According to PBEsol ΔSCF on HSE06 geometries, a Si atom (bonded to 2 O at 1.64 to 1.68 Å, 1 C at 1.94 Å and 1 Si at 2.52 Å; 1.5 Å from the defect's centre; 0.9 Å into the amorphous SiO2 from the interface) at an O vacancy (charge 0; 2.2 Å into the amorphous SiO2 from the interface) in a stack of SiO2/4H-SiC(11-20) interface (remark: atoms' shifts narrowly missed their lab check; one small model of the interface; the frozen core made Si's shifts 12% too large in test molecules; includes this model's interface dipole) has a Si 2p core-level shift relative to the mean binding energy inside defect-free 4H-SiC of 1.10 eV, an initial-state component of the Si 2p binding-energy shift, referenced to the average peak position inside pristine 4H-SiC of 0.77 eV and a total minus initial-state Si 2p core-level shift, both referenced to the mean line inside defect-free 4H-SiC of 0.33 eV.